r²SCAN run on a-InGaO (In:Ga = 2:1), O atom (bonded to 2 In and 1 Ga; to 3 In and 1 Ga without the defect; 2.89 Å from the defect) at an O vacancy (charge +2; the missing O was bonded to 2 In and 1 Ga; nearest metals In at 2.0 Å, In at 2.1 Å, Ga at 2.4 Å, In at 2.9 Å and Ga at 3.4 Å) (remark: such values missed their lab check; a learned potential made the glass; includes a lasting rearrangement of the glass) finished: nuclear quadrupole coupling constant C_Q of ¹⁷O = 4.27 MHz, EFG tensor asymmetry = 0.58
HSE06 on r2SCAN geometries run on a-InZnO (In:Zn = 2:1), O atom (bonded to 2 In and 2 Zn; to 1 In and 2 Zn without the defect; 3.04 Å from the defect) at interstitial H (charge -1; as a hydroxyl; nearest metals Zn at 2.5 Å, In at 2.6 Å, In at 2.6 Å, Zn at 2.7 Å and In at 2.9 Å) (remark: such values missed their lab check; a learned potential made the glass; it may ionize in a larger cell; metals trap two of the electrons, and in HSE06 such forms are almost never as stable as charge +1; includes a lasting rearrangement of the glass) finished: nuclear quadrupole coupling constant C_Q of ¹⁷O = 2.13 MHz
r²SCAN run on a-InGaO (In:Ga = 1:2), O atom (bonded to 2 In and 1 Ga at 1.84 to 2.17 Å), non-defective cell, melt-quench realization 7 (remark: such values missed their lab check; a learned potential made the glass) finished: nuclear quadrupole coupling constant C_Q of ¹⁷O = 4.11 MHz, EFG tensor asymmetry = 0.31
LAK on r2SCAN geometries run on In2O3 in the amorphous state, O atom (bonded to 4 In; 3.12 Å from the defect) at interstitial H (charge +1; as a hydroxyl; nearest metals In at 2.4 Å, In at 2.4 Å, In at 2.5 Å, In at 2.7 Å and In at 3.5 Å) (remark: such values missed their lab check; a learned potential made the glass; the structure isn't a minimum in HSE06; the sign means little, as η is near 1) finished: nuclear quadrupole coupling constant C_Q of ¹⁷O = 1.30 MHz
HSE06 on r2SCAN geometries run on a-GaZnO (Ga:Zn = 5:1), O atom (bonded to 3 Ga; 3.58 Å from the defect) at interstitial H (charge +1; as a hydroxyl; nearest metals Ga at 2.5 Å, Ga at 2.6 Å, Ga at 2.6 Å, Ga at 2.7 Å and Ga at 3.3 Å) (remark: such values missed their lab check; a learned potential made the glass; includes a lasting rearrangement of the glass) finished: nuclear quadrupole coupling constant C_Q of ¹⁷O = 5.18 MHz
HSE06 on r2SCAN geometries run on Ga2O3 in the amorphous state, O atom (bonded to 3 Ga; 3.09 Å from the defect) (the lower in coupling of 2 such) at interstitial H (charge -1; as a hydroxyl; nearest metals Ga at 2.4 Å, Ga at 2.5 Å, Ga at 2.7 Å, Ga at 2.9 Å and Ga at 3.2 Å) (remark: such values missed their lab check; a learned potential made the glass; metals trap two of the electrons; includes a lasting rearrangement of the glass) finished: nuclear quadrupole coupling constant C_Q of ¹⁷O = 5.66 MHz
HSE06 on r2SCAN geometries run on non-crystalline In–Ga–Zn oxide with [In]:[Ga]:[Zn] = 1:2:1, O atom (bonded to 1 Ga and 3 Zn; 3.98 Å from the defect) at interstitial H (charge +1; as a hydroxyl; nearest metals Zn at 2.2 Å, Zn at 2.6 Å, Ga at 2.7 Å, Ga at 2.8 Å and In at 2.9 Å) (remark: such values missed their lab check; a learned potential made the glass) finished: nuclear quadrupole coupling constant C_Q of ¹⁷O = -3.31 MHz
r²SCAN run on non-crystalline In–Ga–Zn oxide with [In]:[Ga]:[Zn] = 1:3:6, O atom (bonded to 1 In, 1 Ga and 1 Zn at 1.85 to 2.24 Å), non-defective cell, melt-quench realization 6 (remark: such values missed their lab check; a learned potential made the glass) finished: nuclear quadrupole coupling constant C_Q of ¹⁷O = 5.56 MHz, EFG tensor asymmetry = 0.12
r²SCAN run on a-InZnO (In:Zn = 1:5), O atom (bonded to 2 In and 2 Zn; 3.62 Å from the defect) at an O vacancy holding one H (charge -1; as H on metal; the missing O was bonded to 1 In and 3 Zn; nearest metals Zn at 1.8 Å, Zn at 2.0 Å, Zn at 2.2 Å, In at 2.7 Å and Zn at 3.0 Å) (remark: such values missed their lab check; a learned potential made the glass; it may ionize in a larger cell; metals trap two of the electrons, and in HSE06 such forms are almost never as stable as charge +1; includes a lasting rearrangement of the glass; the sign means little, as η is near 1) finished: nuclear quadrupole coupling constant C_Q of ¹⁷O = 1.63 MHz, EFG tensor asymmetry = 0.95
r²SCAN run on a-InZnO (In:Zn = 1:3), O atom (bonded to 1 In and 3 Zn; 3.58 Å from the defect) at an O vacancy holding two H (charge 0; as two H on metals; the missing O was bonded to 3 In and 1 Zn; nearest metals In at 1.7 Å, Zn at 2.3 Å, In at 2.4 Å, In at 2.7 Å and In at 3.6 Å) (remark: such values missed their lab check; a learned potential made the glass) finished: nuclear quadrupole coupling constant C_Q of ¹⁷O = 4.01 MHz, EFG tensor asymmetry = 0.57
HSE06 on r2SCAN geometries run on non-crystalline In–Ga–Zn oxide with [In]:[Ga]:[Zn] = 5:1:3, O atom (bonded to 3 In and 1 Zn at 2.01 to 2.36 Å), non-defective cell, melt-quench realization 6 (remark: such values missed their lab check; a learned potential made the glass) finished: nuclear quadrupole coupling constant C_Q of ¹⁷O = -3.00 MHz
LAK on r2SCAN geometries run on non-crystalline In–Ga–Zn oxide with [In]:[Ga]:[Zn] = 4:1:1, O atom (bonded to 4 In; 3.60 Å from the defect) at an O vacancy holding one H (charge -1; as H on metal; the missing O was bonded to 4 In; nearest metals In at 1.9 Å, In at 1.9 Å, In at 2.2 Å, In at 2.7 Å and In at 3.9 Å) (remark: such values missed their lab check; a learned potential made the glass; it may ionize in a larger cell; metals trap two of the electrons, and in HSE06 such forms are almost never as stable as charge +1; the sign means little, as η is near 1) finished: nuclear quadrupole coupling constant C_Q of ¹⁷O = -2.90 MHz
r²SCAN run on amorphous In-Ga-Zn oxide (In:Ga:Zn = 1:4:1), O atom (bonded to 1 In and 2 Ga; 2.63 Å from the defect) at interstitial H (charge -1; as H on metal; nearest metals In at 1.9 Å, In at 2.1 Å, Ga at 2.8 Å, In at 3.0 Å and Ga at 3.0 Å) (remark: such values missed their lab check; a learned potential made the glass; usually not the lowest form at this charge) finished: nuclear quadrupole coupling constant C_Q of ¹⁷O = 5.80 MHz, EFG tensor asymmetry = 0.33
HSE06 on r2SCAN geometries run on non-crystalline In–Ga–Zn oxide with [In]:[Ga]:[Zn] = 5:1:6, O atom (bonded to 1 In and 2 Zn; 2.90 Å from the defect) at an O vacancy with one H 2.4 Å away (charge -1; as H on metal; the missing O was bonded to 1 In and 2 Zn; the metals nearest to the vacant site are Zn at 1.5 Å, Zn at 1.6 Å, In at 2.4 Å, Zn at 2.8 Å and Zn at 2.9 Å) (remark: such values missed their lab check; a learned potential made the glass; it may ionize in a larger cell; metals trap two of the electrons, and in HSE06 such forms are almost never as stable as charge +1) finished: nuclear quadrupole coupling constant C_Q of ¹⁷O = 4.15 MHz
LAK on r2SCAN geometries run on non-crystalline In–Ga–Zn oxide with [In]:[Ga]:[Zn] = 10:1:1, O atom (bonded to 4 In; 2.69 Å from the defect) at an O vacancy holding one H (charge -1; as H on metal; the missing O was bonded to 3 In and 1 Ga; nearest metals In at 1.8 Å, Ga at 1.9 Å, In at 2.4 Å, In at 2.8 Å and In at 3.4 Å) (remark: such values missed their lab check; a learned potential made the glass; it may ionize in a larger cell; metals trap two of the electrons, and in HSE06 such forms are almost never as stable as charge +1; the sign means little, as η is near 1) finished: nuclear quadrupole coupling constant C_Q of ¹⁷O = -2.08 MHz
HSE06 on r2SCAN geometries run on InGaZnO4 in the amorphous state, O atom (bonded to 2 In and 2 Ga; to 2 In and 1 Ga without the defect; 2.93 Å from the defect) at an O vacancy with one H 2.6 Å away (charge -1; as H on metal; the missing O was bonded to 1 In, 1 Ga and 1 Zn; the metals nearest to the vacant site are In at 1.5 Å, Ga at 1.6 Å, Ga at 2.6 Å, Ga at 3.5 Å and Ga at 3.6 Å) (remark: such values missed their lab check; a learned potential made the glass; the structure isn't a minimum in HSE06; metals trap two of the electrons, and in HSE06 such forms are almost never as stable as charge +1) finished: nuclear quadrupole coupling constant C_Q of ¹⁷O = 3.45 MHz